Q: What does revPBE give for Hg3SSeTe (P3m1, no. 156) (+0.8% biaxial strain parallel to (0001))?
A: The ΔE vs. the undeformed cell is 0.791 meV/atom and the average of the two in-plane principal stresses (tension taken as positive) is 0.520 GPa.

Task: estimate the r2SCAN+D3(BJ)-ATM result for AsHLi4 (I41/a, no. 88) (-1.5% axial strain in the [001] direction).
Answer: ΔE vs. the undeformed cell 0.701 meV/atom and tension-positive uniaxial stress -1.010 GPa

Q: What does DFT (PBEsol) give for ordered Cd0.25Hg0.75Se (P-43m, no. 215) (-1% biaxial strain parallel to (001))?
A: The ΔE vs. the undeformed cell is 0.664 meV/atom and the average of the two in-plane principal stresses (tension taken as positive) is -0.378 GPa.

Task: estimate the SevenNet-0 (machine-learned potential) result for dwornikite (H2NiO5S) (-1% axial strain in the [001] direction).
Answer: ΔE vs. the undeformed cell 0.233 meV/atom and tension-positive uniaxial stress -0.766 GPa

Task: estimate the SevenNet-0 (machine-learned potential) result for AuBi4CuSn4 (C2, no. 5) (+0.8% biaxial strain parallel to (001)).
Answer: ΔE vs. the undeformed cell 0.544 meV/atom and average of the two in-plane principal stresses (tension taken as positive) 0.387 GPa

Q: What does DFT (PBE) give for Sb3ScSeTe2 (R3m, no. 160) (-2% biaxial strain parallel to (10-10))?
A: The ΔE vs. the undeformed cell is 4.794 meV/atom and the average of the two in-plane principal stresses (tension taken as positive) is -1.303 GPa.

Q: What does SevenNet-0 (machine-learned potential) give for ordered Mg0.25Zn0.75S (Pmm2, no. 25) (+2% biaxial strain parallel to (001))?
A: The ΔE vs. the undeformed cell is 3.994 meV/atom and the average of the two in-plane principal stresses (tension taken as positive) is 1.506 GPa.

Q: What does rigid-ion Morse (force field) give for O6SnSr2Ti (I4/m, no. 87) (+2% axial strain in the [001] direction) (remark: doubtful)?
A: The ΔE vs. the undeformed cell is 2.877 meV/atom and the tension-positive uniaxial stress is 3.495 GPa.

Q: What does PET-MAD-S 1.6+D3(BJ) (machine-learned potential) give for tetragonal ruthenium sesquisilicide (-1.5% axial strain in the [001] direction)?
A: The ΔE vs. the undeformed cell is 2.427 meV/atom and the tension-positive uniaxial stress is -3.720 GPa.

Q: What does CHGNet 0.3.0+D3(BJ) (machine-learned potential) give for lambda-manganese dioxide (-2.25% biaxial strain parallel to (001))?
A: The ΔE vs. the undeformed cell is 3.916 meV/atom and the average of the two in-plane principal stresses (tension taken as positive) is -2.544 GPa.

Q: What does DFT-LDA give for ordered Hf0.5Zr0.5O2 (P-4m2, no. 115) (uniaxially strained by +1.6% along [110], zero transverse strain)?
A: The ΔE vs. the undeformed cell is 4.059 meV/atom and the tension-positive uniaxial stress is 8.061 GPa.

Q: What does PET-OMat-S (machine-learned potential) give for ordered In0.75Ga0.25N (P3m1, no. 156) (+0.5% biaxial strain parallel to (0001))?
A: The ΔE vs. the undeformed cell is 0.574 meV/atom and the average of the two in-plane principal stresses (tension taken as positive) is 1.218 GPa.

Task: estimate the DFT (PBEsol) result for rhombohedral double perovskite Ba2BiO6Sb (+1.6% (10-10) biaxial strain, out-of-plane dimension fixed).
Answer: ΔE vs. the undeformed cell 6.383 meV/atom and average of the two in-plane principal stresses (tension taken as positive) 4.091 GPa

Task: estimate the DFT (PBEsol) result for a freestanding sheet of Cd2Cl3I5Mg2 (ε_biax = +1% in plane).
Answer: ΔE vs. the undeformed cell 0.813 meV/atom and average in-plane stress (tensile positive) 0.380 N/m

Q: What does MACE-MPA-0 (machine-learned potential) give for CoFeNi2 (P4mm, no. 99) (uniaxially strained by +2% along [001], zero transverse strain)?
A: The ΔE vs. the undeformed cell is 3.891 meV/atom and the tension-positive uniaxial stress is 5.462 GPa.

Task: estimate the DFT (PBE) result for In3GaP2As2 (Cm) (-0.8% biaxial strain in the (010) plane).
Answer: ΔE vs. the undeformed cell 1.219 meV/atom and average of the two in-plane principal stresses (tension taken as positive) -0.895 GPa

Q: What does EAM (force field) give for Fe14CoNi (Cmmm) (-1% biaxial strain in the (001) plane)?
A: The ΔE vs. the undeformed cell is 2.512 meV/atom and the average of the two in-plane principal stresses (tension taken as positive) is -3.528 GPa.

Q: What does PET-OMat-S (machine-learned potential) give for FeIn2MnO6 (P-6m2, no. 187) (+3% (0001) biaxial strain, out-of-plane dimension fixed)?
A: The ΔE vs. the undeformed cell is 23.88 meV/atom and the average of the two in-plane principal stresses (tension taken as positive) is 9.704 GPa.

Task: estimate the DFT (PBEsol) result for β-silicon nitride (-2% biaxial strain parallel to (10-10)) (remark: doubtful).
Answer: ΔE vs. the undeformed cell 12.92 meV/atom

Task: estimate the PET-OMAD-S+D3(BJ) (machine-learned potential) result for Ga7InSSe7 (P3m1, no. 156) (under +0.75% shear between [1-100] and [0001]).
Answer: ΔE vs. the undeformed cell 0.046 meV/atom and shear stress 0.087 GPa

Task: estimate the DFT (PBE) result for Y3LuO6 (R3) (+1.2% biaxial strain in the (0001) plane).
Answer: ΔE vs. the undeformed cell 3.683 meV/atom and average of the two in-plane principal stresses (tension taken as positive) 3.527 GPa

Task: estimate the DFT (PBEsol) result for Ga6InSb7 (Imm2, no. 44) (uniaxially strained by +1.5% along [010], zero transverse strain).
Answer: ΔE vs. the undeformed cell 1.771 meV/atom and tension-positive uniaxial stress 1.377 GPa

Q: What does PET-OMAD-S (machine-learned potential) give for AsGaIn2P2 (P3m1, no. 156) (+3% (10-10) biaxial strain, out-of-plane dimension fixed)?
A: The ΔE vs. the undeformed cell is 19.58 meV/atom and the average of the two in-plane principal stresses (tension taken as positive) is 3.989 GPa.

Task: estimate the PET-OMat-S (machine-learned potential) result for C5GeSi5Sn (P3m1, no. 156) (+1% biaxial strain parallel to (0001)).
Answer: ΔE vs. the undeformed cell 2.146 meV/atom and average of the two in-plane principal stresses (tension taken as positive) 2.738 GPa